[ωB97M-V//ωB97X-D3(BJ)] the gas-phase ligand exchange SiH2I2 + SiH3N(CH3)2 → SiHI2N(CH3)2 + SiH4 (remark: not checked against measurements): reaction enthalpy at 298 K = -29.2 kJ/mol, Gibbs energy of reaction at 100 °C and 1 bar = -20.0 kJ/mol, Gibbs energy of reaction at 200 °C and 1 bar = -17.0 kJ/mol, Gibbs energy of reaction at 300 °C and 1 bar = -13.9 kJ/mol, Gibbs energy of reaction at 400 °C and 1 bar = -10.7 kJ/mol